Computed values

crystal; case; functional; remark; result
amorphous Si3N4 with surface densities of 4.3 NH2 and 4.3 NH per nm²; reaction N-H* + Hf(OtBu)4 → N-Hf(OtBu)3* + tBuOH (Hf(OtBu)4 = tetrakis(tert-butoxo)hafnium), lateral cell area 2.33 nm², under 10 Pa of gas; transition-state theory on rev-vdW-DF2//r2SCAN+rVV10; "this method missed its lab check on sticking probabilities; its edge-sharing tetrahedra may be unusually reactive; one patch of a glass that a learned potential made; the slab has a lower form"; "E_a(from adsorbed state, 250 °C) in the Arrhenius rate law 0.38 eV; log10[k(250 °C)/s⁻¹] for the adsorbed precursor state reacting 9.6; log10(k_rev/s⁻¹) at 250 °C 10.0; log10 of the reaction probability per surface collision at 250 °C -4.6"
amorphous Al2O3 film surface with an areal OH density of 7.2/nm²; "reaction O-H* + AlMe3 → O-AlMe2* + CH4 (AlMe3 = trimethylaluminium) at a full inhibitor layer of (dimethylamino)trimethylsilane (bound by SiMe3(NMe2) + H* → SiC3H9* + C2H7N; 2.7 per nm²), less one molecule per cell,, lateral cell area 1.11 nm², under 10 Pa of gas"; transition-state theory on HSE06-D3(BJ)//r2SCAN+rVV10; "not checked against measurements; one patch of a glass that a learned potential made; the slab has a lower form; with estimated vibrations"; "E_a(from adsorbed state, 250 °C) in the Arrhenius rate law 0.27 eV; log10[k(250 °C)/s⁻¹] for the adsorbed precursor state reacting 10.5; log10(k_rev/s⁻¹) at 250 °C -7.8; activation energy from the local Arrhenius slope for gaseous product desorption at 250 °C 0.17 eV; log10[k_des(product) (s⁻¹)] at 250 °C 11.5; log10 of the reaction probability per surface collision at 250 °C 0.0"
bare copper(111); "reaction Zr(NMe2)4 → C8H23N4Zr* + H* (by C-H scission; Zr(NMe2)4 = tetrakis(dimethylamido)zirconium) at a full inhibitor layer of butanethiol (bound by BuSH → C4H9S* + ½ H2; 6.1 per nm²), less one molecule per cell,, lateral cell area 1.48 nm², under 10 Pa of gas"; transition-state theory on r2SCAN+rVV10; "not checked against measurements; with estimated vibrations"; "E_a(from adsorbed state, 250 °C) in the Arrhenius rate law 2.72 eV; log₁₀ of the Arrhenius prefactor for the surface reaction starting from the adsorbed state, in s⁻¹, at 250 °C 10.7; log10[k(250 °C)/s⁻¹] for the adsorbed precursor state reacting -15.5; log10 of the reaction probability per surface collision at 250 °C -28.9"
bare ruthenium(0001); "reaction Ru(C6H6)(chd) → C12H13Ru* + H* (by C-H scission; Ru(C6H6)(chd) = (benzene)(1,3-cyclohexadiene)ruthenium) at a full inhibitor layer of aniline (bound by aniline → C6H6N* + ½ H2; 1.9 per nm²), less one molecule per cell,, lateral cell area 1.57 nm², under 10 Pa of gas"; transition-state theory on rev-vdW-DF2//r2SCAN+rVV10; "not checked against measurements; an unconfirmed saddle; with estimated vibrations"; "E_a(from adsorbed state, 250 °C) in the Arrhenius rate law 0.44 eV; log10[k(250 °C)/s⁻¹] for the adsorbed precursor state reacting 8.9; log10(k_rev/s⁻¹) at 250 °C 9.9; log10 of the reaction probability per surface collision at 250 °C 0.0"
amorphous SiO2 film surface with an areal OH density of 4.1/nm²; "reaction O-[C6H12BO2]* + MoO2Cl2 → O-MoOCl2(O[C6H12BO2])* at a full inhibitor layer of pinacolborane (bound by HBpin + H* → BC6H12O2* + H2; 2.8 per nm²), lateral cell area 1.45 nm², under 10 Pa of gas"; transition-state theory on rev-vdW-DF2//r2SCAN+rVV10; "not checked against measurements; an unconfirmed saddle; one patch of a glass that a learned potential made; the reference layer relaxed to a lower form; the slab has a lower form; with estimated vibrations"; "E_a(from adsorbed state, 400 °C) in the Arrhenius rate law 1.16 eV; log10[k(400 °C)/s⁻¹] for the adsorbed precursor state reacting 3.7; log10(k_rev/s⁻¹) at 400 °C 7.3; log10(r_fwd / s⁻¹) per site at 400 °C, reverse reaction neglected -6.8"
amorphous HfO2 with 6.7 OH per nm²; reaction OH* + MeSH → SMe* + H2O (MeSH = methanethiol), 1.19 nm² cell, gas at 10 Pa; transition-state theory on optB88-vdW//r2SCAN+rVV10; "r2SCAN+rVV10 missed its lab check on sticking probabilities; an unconfirmed saddle; one patch of a glass that a learned potential made; the saddle may be that of another motion; with estimated vibrations"; "E_a(from adsorbed state, 250 °C) in the Arrhenius rate law 0.48 eV; log10[k(250 °C)/s⁻¹] for the adsorbed precursor state reacting 8.8; log10 of the reaction probability per surface collision at 250 °C -2.4"
bare tungsten(110); "reaction Ru(EtCp)2 → C14H17Ru* + H* (by C-H scission; Ru(EtCp)2 = bis(ethylcyclopentadienyl)ruthenium) at a full inhibitor layer of butanethiol (bound by BuSH → C4H9* + S* + ½ H2; 2.7 per nm²), less one molecule per cell,, lateral cell area 1.48 nm², under 10 Pa of gas"; transition-state theory on rev-vdW-DF2//r2SCAN+rVV10; "not checked against measurements; with estimated vibrations"; "E_a(from adsorbed state, 250 °C) in the Arrhenius rate law 1.02 eV; log10[k(250 °C)/s⁻¹] for the adsorbed precursor state reacting 3.2; log10 of the reaction probability per surface collision at 250 °C -0.1"
hydroxylated monoclinic ZrO2 (-111) surface with a bridging OH density of 4.5 nm⁻²; "reaction Ru(tmm)(CO)3 → Ru(tmm)(CO)2* + CO (Ru(tmm)(CO)3 = tricarbonyl(trimethylenemethane)ruthenium) at a full inhibitor layer of aniline (bound by aniline + OH* → C6H6N* + H2O; 2.3 per nm²), less one molecule per cell,, lateral cell area 1.33 nm², under 10 Pa of gas"; transition-state theory on optB88-vdW//r2SCAN+rVV10; "not checked against measurements; an unconfirmed saddle; with estimated vibrations"; "E_a(from adsorbed state, 250 °C) in the Arrhenius rate law 1.82 eV; log10[k(250 °C)/s⁻¹] for the adsorbed precursor state reacting -4.5; log10(k_rev/s⁻¹) at 250 °C 8.3; log10 of the reaction probability per surface collision at 250 °C -11.1"
bare TiN(100); "reaction Ru(EtCp)2 → C14H17Ru* + H* (by C-H scission, on the surface's metal atoms; Ru(EtCp)2 = bis(ethylcyclopentadienyl)ruthenium) at a full inhibitor layer of thiophene (bound by thiophene → C4H3S* + ½ H2; 3.9 per nm²), less one molecule per cell,, 1.78 nm² cell, gas at 10 Pa"; transition-state theory on rev-vdW-DF2//r2SCAN+rVV10; "not checked against measurements; from a constrained structure, not a true saddle; with estimated vibrations"; "E_a(from adsorbed state, 250 °C) in the Arrhenius rate law 1.07 eV; log10[k(250 °C)/s⁻¹] for the adsorbed precursor state reacting 3.2; log10 of the reaction probability per surface collision at 250 °C -8.3"
amorphous TiO2 film surface with an areal OH density of 4.1/nm²; "reaction O-H* + MoO2Cl2 → O-MoO2Cl* + HCl at a full inhibitor layer of acetylacetone (enol) (bound by Hacac + OH* → C5H7O2* + H2O; 2.0 per nm²), less one molecule per cell,, lateral cell area 1.46 nm², under 10 Pa of gas"; transition-state theory on HSE06-D3(BJ)//r2SCAN+rVV10; "not checked against measurements; from a constrained structure, not a true saddle; one patch of a glass that a learned potential made; with estimated vibrations"; "E_a(from adsorbed state, 400 °C) in the Arrhenius rate law 0.57 eV; log10[k(400 °C)/s⁻¹] for the adsorbed precursor state reacting 8.2; log10 of the reaction probability per surface collision at 400 °C -0.3"
amorphous InGaZnO4 with 6.9 OH per nm²; "reaction O-H* + Hf(NMe2)4 → O-Hf(NMe2)3* + HNMe2 (Hf(NMe2)4 = tetrakis(dimethylamido)hafnium) at a full inhibitor layer of (dimethylamino)trimethylsilane (bound by SiMe3(NMe2) + H* → SiC3H9* + C2H7N; 3.4 per nm²), 1.16 nm² cell, gas at 10 Pa"; transition-state theory on HSE06-D3(BJ)//r2SCAN+rVV10; "not checked against measurements; a surface atom is drawn up, over an unknown barrier; an unconfirmed saddle; one patch of a glass that a learned potential made; the slab has a lower form; with estimated vibrations"; "E_a(from adsorbed state, 250 °C) in the Arrhenius rate law 2.63 eV; log10[k(250 °C)/s⁻¹] for the adsorbed precursor state reacting -15.7; log10(k_rev/s⁻¹) at 250 °C 3.8; log10 of the reaction probability per surface collision at 250 °C -29.4"
bare molybdenum(110); "reaction Hf(NMe2)4 → C8H23HfN4* + H* (by C-H scission; Hf(NMe2)4 = tetrakis(dimethylamido)hafnium) at a full inhibitor layer of ethanol (bound by EtOH → C2H5O* + ½ H2; 5.9 per nm²), less one molecule per cell,, lateral cell area 1.54 nm², under 10 Pa of gas"; transition-state theory on optB88-vdW//r2SCAN+rVV10; "not checked against measurements; the reference layer relaxed to a lower form; with estimated vibrations"; "E_a(from adsorbed state, 250 °C) in the Arrhenius rate law 1.19 eV; log10[k(250 °C)/s⁻¹] for the adsorbed precursor state reacting -2.4; log10(k_rev/s⁻¹) at 250 °C 3.2; log10 of the reaction probability per surface collision at 250 °C -14.4"